Y2RhIr3 (R-3m) by DFT-r2SCAN -> bulk modulus B0 202 GPa
HfTi6Sn4 (R-3m) by DFT-r2SCAN -> bulk modulus B0 110 GPa
CaRhIrAl2 (P4/nmm) by DFT-r2SCAN -> bulk modulus B0 121 GPa
TaRh5Ga4 (P4/mmm) by DFT-r2SCAN -> bulk modulus B0 224 GPa
Ca3GaAlSn2 (Imm2, orthorhombic) by DFT-r2SCAN -> bulk modulus B0 45 GPa
NbNi6Al (P-6m2) by DFT-r2SCAN -> bulk modulus B0 218 GPa
BiInS3 (Pnma, orthorhombic) by r2SCAN+rVV10 -> bulk modulus B0 44 GPa
Y2Ru2Ga2C (C2/m) by DFT-r2SCAN -> bulk modulus B0 113 GPa
zinc cyanamide (R-3m, rhombohedral) by DFT-r2SCAN -> bulk modulus B0 124 GPa
Rh2ZnSn2 (P4/mbm, tetragonal) by DFT-r2SCAN -> bulk modulus B0 144 GPa
ScMg2Au (Cmcm, orthorhombic) by DFT-r2SCAN -> bulk modulus B0 68 GPa
Sr3Mg3In8 (Immm) by DFT-r2SCAN -> bulk modulus B0 41 GPa
Sr3LaBi4Cu2O12 (P1, triclinic) by r2SCAN+rVV10 -> bulk modulus B0 62 GPa
Au2Bi (Fd-3m) by DFT-r2SCAN -> bulk modulus B0 111 GPa
Ca4N2HBr (R-3m, rhombohedral) by DFT-r2SCAN -> bulk modulus B0 58 GPa
Ni3Cu3Ga2 (Pmmm, orthorhombic) by DFT-r2SCAN -> bulk modulus B0 179 GPa
LaYZnGa (F-43m, cubic) by DFT-r2SCAN -> bulk modulus B0 60 GPa
C11H12Cl2 (P-1, triclinic) by r2SCAN+rVV10 -> bulk modulus B0 10 GPa
ScCoP (Pnma, orthorhombic) by DFT-r2SCAN -> bulk modulus B0 155 GPa
yttrium fluoride (P-3c1, trigonal) by DFT-r2SCAN -> bulk modulus B0 137 GPa
Ba2Zn4InAl3 (P-4m2, tetragonal) by DFT-r2SCAN -> bulk modulus B0 51 GPa
C10H7BrClNO (P-1, triclinic) by r2SCAN+rVV10 -> bulk modulus B0 12 GPa
YCu5Al7 (Imm2, orthorhombic) by DFT-r2SCAN -> bulk modulus B0 120 GPa
K3MnCrO8 (R3m) by DFT-r2SCAN -> bulk modulus B0 31 GPa
V2Mo2C3 (C2/m) by DFT-r2SCAN -> bulk modulus B0 254 GPa
Zr2Zn2In (Cmmm) by DFT-r2SCAN -> bulk modulus B0 110 GPa
CaMg2(PO4)2 (P-3, trigonal) by DFT-r2SCAN -> bulk modulus B0 90 GPa
Mg14HfSn (Amm2, orthorhombic) by DFT-r2SCAN -> bulk modulus B0 46 GPa
Pt7InBi2P2 (I4/mmm, tetragonal) by DFT-r2SCAN -> bulk modulus B0 150 GPa
Y4ZnAl12 (Im-3m, cubic) by DFT-r2SCAN -> bulk modulus B0 76 GPa
Y2Co3NiGe4 (P-4m2, tetragonal) by DFT-r2SCAN -> bulk modulus B0 136 GPa
La2CoAgGa (P21/m) by DFT-r2SCAN -> bulk modulus B0 39 GPa